Calculated properties

rhombohedral strontium hexafluorotitanate (No. 166) by PET-MAD-S 1.6+D3(BJ) (machine-learned potential) -> G_Hill 25.45 GPa, VRH-averaged elastic modulus E 67.94 GPa, elastic tensor component C11 106.5 GPa, elastic tensor component C12 64.71 GPa, elastic tensor component C13 33.76 GPa, elastic tensor component C33 139.2 GPa
Sn2SbSe4 (Fdd2) by PET-OMAD-S (machine-learned potential) -> G_Hill 15.01 GPa, VRH-averaged elastic modulus E 40.50 GPa, ν (Hill average) 0.349, polycrystalline longitudinal elastic wave velocity vl 3.349 km s⁻¹, speed of sound (shear waves, polycrystal) 1.612 km s⁻¹, θD from the mean sound velocity 178.3 K
HgZnS2 (Cm) by MACE-MPA-0 (machine-learned potential) -> G_Hill 21.84 GPa, VRH-averaged elastic modulus E 58.24 GPa, ν (Hill average) 0.333, polycrystalline longitudinal elastic wave velocity vl 3.858 km s⁻¹, speed of sound (shear waves, polycrystal) 1.929 km s⁻¹, θD from the mean sound velocity 225.4 K
orthorhombic AsCs₂Cu (No. 63) by HSE06 -> G_Hill 4.80 GPa, VRH-averaged elastic modulus E 13.18 GPa, ν (Hill average) 0.372, polycrystalline longitudinal elastic wave velocity vl 2.236 km s⁻¹, speed of sound (shear waves, polycrystal) 1.008 km s⁻¹, θD from the mean sound velocity 103.0 K
monoclinic AlAsGa₂Te₃ (No. 8) by PBEsol -> G_Hill 24.40 GPa, VRH-averaged elastic modulus E 61.06 GPa, ν (Hill average) 0.252, polycrystalline longitudinal elastic wave velocity vl 3.734 km s⁻¹, speed of sound (shear waves, polycrystal) 2.152 km s⁻¹
Ti4Ag3Au5 (Imm2) by PET-OMat-S (machine-learned potential) -> G_Hill 31.70 GPa, VRH-averaged elastic modulus E 86.92 GPa, maximum zone-centre vibrational frequency of the computational cell 301.2 cm⁻¹, ν (Hill average) 0.371, polycrystalline longitudinal elastic wave velocity vl 3.617 km s⁻¹, speed of sound (shear waves, polycrystal) 1.638 km s⁻¹
triclinic ordered AgInTe₀.₂₅Se₁.₇₅ (No. 1) by MACE-MPA-0 (machine-learned potential) -> G_Hill 10.49 GPa, VRH-averaged elastic modulus E 28.68 GPa, maximum zone-centre vibrational frequency of the computational cell 205.2 cm⁻¹, ΔH_mix relative to AgInTe₂ (P21) and AgInSe₂ (P21) -0.875 meV/atom, ν (Hill average) 0.367, polycrystalline longitudinal elastic wave velocity vl 3.032 km s⁻¹
tetragonal Ag₄CoSc₅ (No. 123) by MACE-MPA-0 (machine-learned potential) -> G_Hill 33.69 GPa, VRH-averaged elastic modulus E 87.94 GPa, elastic tensor component C11 105.7 GPa, elastic tensor component C12 48.80 GPa, elastic tensor component C13 64.04 GPa, elastic tensor component C33 116.7 GPa
trigonal FeH₆MgRb₂ (No. 164) by HSE06 -> G_Hill 14.26 GPa, VRH-averaged elastic modulus E 35.42 GPa, elastic tensor component C11 39.58 GPa, elastic tensor component C12 13.40 GPa, elastic tensor component C13 -0.89 GPa, elastic tensor component C33 117.1 GPa
trigonal Al₅InSb₆ (No. 157) by PBEsol -> G_Hill 26.84 GPa, VRH-averaged elastic modulus E 68.68 GPa, ΔH_mix relative to InSb (P63mc) and AlSb (P63mc) 1.025 meV/atom, ν (Hill average) 0.280, Vickers hardness predicted by an empirical model 4.053 GPa, polycrystalline longitudinal elastic wave velocity vl 4.412 km s⁻¹
hexagonal Cd₁₂Gd₃La (No. 187) by MACE-MPA-0 (machine-learned potential) -> G_Hill 8.72 GPa, VRH-averaged elastic modulus E 24.52 GPa, maximum zone-centre vibrational frequency of the computational cell 128.8 cm⁻¹, ΔH_mix relative to GdCd₃ (P63/mmc) and LaCd₃ (P63/mmc) 4.396 meV/atom, ν (Hill average) 0.406
orthorhombic AsB₂Ga₂In₂Sb₅ (No. 25) by PET-OMAD-S (machine-learned potential) -> G_Hill 30.56 GPa, VRH-averaged elastic modulus E 78.41 GPa, maximum zone-centre vibrational frequency of the computational cell 518.5 cm⁻¹, ΔH_mix relative to Ga₂B₄AsSb₅ (Pmm2) and Ga₂In₄AsSb₅ (Pmm2) 42.89 meV/atom, ν (Hill average) 0.283, Vickers hardness predicted by an empirical model 4.615 GPa
monoclinic Ag₂Cu₃IrNi (No. 8) by MACE-MPA-0 (machine-learned potential) -> G_Hill 41.36 GPa, VRH-averaged elastic modulus E 112.8 GPa, maximum zone-centre vibrational frequency of the computational cell 206.3 cm⁻¹, ΔH_mix relative to NiAg₂Cu₄ (Cm) and NiAg₂Ir₄ (Cm) 57.58 meV/atom, ν (Hill average) 0.363, polycrystalline longitudinal elastic wave velocity vl 4.146 km s⁻¹
monoclinic Al₄In₂N₃P₃ (No. 8) by PET-OMAD-S (machine-learned potential) -> G_Hill 41.77 GPa, VRH-averaged elastic modulus E 110.0 GPa, ν (Hill average) 0.316, Vickers hardness predicted by an empirical model 6.307 GPa
monoclinic Hf₃InN₄Zr₂ (No. 8) by PET-MAD-S 1.6 (machine-learned potential) -> G_Hill 83.47 GPa, VRH-averaged elastic modulus E 215.5 GPa, maximum zone-centre vibrational frequency of the computational cell 755.9 cm⁻¹, ΔH_mix relative to InHf₅N₄ (C2/m) and InZr₅N₄ (C2/m) -8.115 meV/atom, ν (Hill average) 0.291, polycrystalline longitudinal elastic wave velocity vl 5.282 km s⁻¹
trigonal ordered Cd₀.₅Zn₀.₅Te (No. 156) by MACE-MPA-0 (machine-learned potential) -> G_Hill 15.19 GPa, VRH-averaged elastic modulus E 40.34 GPa, elastic tensor component C11 60.53 GPa, elastic tensor component C12 32.23 GPa, elastic tensor component C13 22.88 GPa, elastic tensor component C33 74.81 GPa
trigonal BaGe₂YZn₂ (No. 164) by PET-OMat-S (machine-learned potential) -> G_Hill 37.58 GPa, VRH-averaged elastic modulus E 91.26 GPa, elastic tensor component C11 119.3 GPa, elastic tensor component C12 17.22 GPa, elastic tensor component C13 34.68 GPa, elastic tensor component C33 73.09 GPa
orthorhombic ordered Cd₀.₄Hg₀.₆S₀.₆Se₀.₄ (No. 44) by PET-MAD-S 1.6 (machine-learned potential) -> G_Hill 13.42 GPa, VRH-averaged elastic modulus E 37.06 GPa, ν (Hill average) 0.381, polycrystalline longitudinal elastic wave velocity vl 3.255 km s⁻¹, speed of sound (shear waves, polycrystal) 1.427 km s⁻¹, θD from the mean sound velocity 159.4 K
AlN (Fm-3m) by PBEsol -> G_Hill 229.0 GPa, VRH-averaged elastic modulus E 532.7 GPa, elastic tensor component C11 456.1 GPa, elastic tensor component C12 167.4 GPa, elastic tensor component C44 312.0 GPa, ν (Hill average) 0.163; vs measured: AlN (P63mc): shear modulus = 137 GPa (ceramic, 298 K, hot-pressed), Young's modulus = 350 GPa (typical value), Poisson's ratio = 0.25 (ceramic, hot-pressed)
rhombohedral BaFe₂O₈P₂ (No. 148) by CHGNet 0.3.0 (machine-learned potential) -> G_Hill 21.65 GPa, VRH-averaged elastic modulus E 56.42 GPa, elastic tensor component C11 110.4 GPa, elastic tensor component C12 59.25 GPa, elastic tensor component C13 31.41 GPa, elastic tensor component C33 40.65 GPa
monoclinic CoMnNi₆Pt (No. 8) by PET-OMat-S (machine-learned potential) -> G_Hill 85.00 GPa, VRH-averaged elastic modulus E 214.4 GPa, maximum zone-centre vibrational frequency of the computational cell 256.9 cm⁻¹, ΔH_mix relative to Co₂PtNi₆ (C2/m) and Mn₂PtNi₆ (C2/m) 1.074 meV/atom, ν (Hill average) 0.261, polycrystalline longitudinal elastic wave velocity vl 5.003 km s⁻¹
monoclinic AsSc₅Te₅ (No. 12) by PET-OMat-S (machine-learned potential) -> G_Hill 34.81 GPa, VRH-averaged elastic modulus E 85.84 GPa, ν (Hill average) 0.233, polycrystalline longitudinal elastic wave velocity vl 4.325 km s⁻¹, speed of sound (shear waves, polycrystal) 2.552 km s⁻¹, θD from the mean sound velocity 282.4 K
Ba4Sr4Si3Ge (P-43m) by PET-MAD-S 1.6 (machine-learned potential) -> G_Hill 14.43 GPa, VRH-averaged elastic modulus E 36.92 GPa, maximum zone-centre vibrational frequency of the computational cell 206.7 cm⁻¹, ΔH_mix relative to BaSrSi (F4̄3m) and BaSrGe (F4̄3m) -0.265 meV/atom, ν (Hill average) 0.279, polycrystalline longitudinal elastic wave velocity vl 3.575 km s⁻¹
tetragonal C₂CrNb₂W (No. 99) by PET-OMat-S (machine-learned potential) -> G_Hill 145.1 GPa, VRH-averaged elastic modulus E 366.9 GPa, elastic tensor component C11 424.4 GPa, elastic tensor component C12 205.1 GPa, elastic tensor component C13 145.1 GPa, elastic tensor component C33 498.0 GPa
rhombohedral Ga₃MgPt₃ (No. 148) by PET-OMAD-S (machine-learned potential) -> G_Hill 48.32 GPa, VRH-averaged elastic modulus E 130.0 GPa, elastic tensor component C11 202.1 GPa, elastic tensor component C12 100.8 GPa, elastic tensor component C13 112.8 GPa, elastic tensor component C33 208.6 GPa
rhombohedral Po₂RbSc (No. 166) by LC-ωPBE -> G_Hill 19.09 GPa, VRH-averaged elastic modulus E 47.69 GPa, ν (Hill average) 0.249, polycrystalline longitudinal elastic wave velocity vl 2.995 km s⁻¹, speed of sound (shear waves, polycrystal) 1.731 km s⁻¹, θD from the mean sound velocity 173.7 K
tetragonal IrN₂Sr₂ (No. 139) by PET-MAD-S 1.6 (machine-learned potential) -> G_Hill 34.96 GPa, VRH-averaged elastic modulus E 90.36 GPa, elastic tensor component C11 109.3 GPa, elastic tensor component C12 49.69 GPa, elastic tensor component C13 37.62 GPa, elastic tensor component C33 199.0 GPa
rhombohedral BiSb₃Sn₂Te₈ (No. 160) by rVV10 -> G_Hill 21.65 GPa, VRH-averaged elastic modulus E 54.07 GPa, elastic tensor component C11 71.16 GPa, elastic tensor component C12 18.57 GPa, elastic tensor component C13 25.20 GPa
monoclinic Mg₆SSe₂Te₃ (No. 12) by N12 -> G_Hill 37.87 GPa, VRH-averaged elastic modulus E 92.21 GPa, maximum zone-centre vibrational frequency of the computational cell 312.2 cm⁻¹, ΔH_mix relative to Mg₆SSe₅ (C2/m) and Mg₆STe₅ (C2/m) 19.10 meV/atom, ν (Hill average) 0.218, polycrystalline longitudinal elastic wave velocity vl 4.837 km s⁻¹
rhombohedral Au₂CuSn (No. 160) by PET-MAD-S 1.6 (machine-learned potential) -> G_Hill 10.20 GPa, VRH-averaged elastic modulus E 29.46 GPa, elastic tensor component C11 115.4 GPa, elastic tensor component C12 85.18 GPa, elastic tensor component C13 77.44 GPa, elastic tensor component C33 92.20 GPa
Zr3Te2Se (R32) by PET-OMAD-S (machine-learned potential) -> G_Hill 65.64 GPa, VRH-averaged elastic modulus E 162.9 GPa, maximum zone-centre vibrational frequency of the computational cell 234.5 cm⁻¹, ΔH_mix relative to ZrTe (P6̄m2) and ZrSe (P6̄m2) 42.66 meV/atom, ν (Hill average) 0.241, polycrystalline longitudinal elastic wave velocity vl 5.034 km s⁻¹
tetragonal Hf₃Mn₄Ta (No. 123) by r2SCAN (remark: doubtful) -> G_Hill 74.52 GPa, VRH-averaged elastic modulus E 155.1 GPa, elastic tensor component C11 184.7 GPa, elastic tensor component C12 -4.60 GPa, elastic tensor component C13 -4.85 GPa, elastic tensor component C33 165.9 GPa